Calculated properties

Calculations on a neutral Al monovacancy (next to 2 N) in Ga2Al2NP3 (#1) (32 atoms per supercell, pure elements as reference) with HSE (remark: doubtful: it includes the strain energy of another functional's geometry) yield a defect formation energy of 5.11 eV.